Calculated properties

r2SCAN+rVV10 predicts that a single Ir adatom on Ir(111) with 1.5% in-plane biaxial tension has a distance to the nearest Ir atom (at the easiest hop's saddle) of 2.39 Å, a height above the clean surface's outermost atom (at the easiest hop's saddle) of 1.86 Å, a Bader charge (at the easiest hop's saddle) of -0.05 e and a magnitude of its Hirshfeld spin moment (at the easiest hop's saddle) of 1.32 μB.